Computed values

2H-CuO2Y (space group No. 194)
functional: r2SCAN
remark: without LO-TO splitting
top zone-centre optical mode: 733 cm⁻¹